Computed values

DFT-PBEsol run on S5 Sb1 W1 in C2/c, no. 15 (remark: without LO-TO splitting) finished: highest zone-center phonon = 431 cm⁻¹
MACE-MPA-0 (machine-learned potential) run on As2 Cs3 Li3 in R-3m, no. 166 (remark: without LO-TO splitting) finished: highest zone-center phonon = 466 cm⁻¹
MACE-MPA-0 (machine-learned potential) run on Cu2 Si2 U1 in P4/nmm, no. 129 (remark: without LO-TO splitting) finished: highest zone-center phonon = 352 cm⁻¹
MACE-MPA-0 (machine-learned potential) run on Hf2FeNi9 in P4/mmm (remark: without LO-TO splitting) finished: highest zone-center phonon = 254 cm⁻¹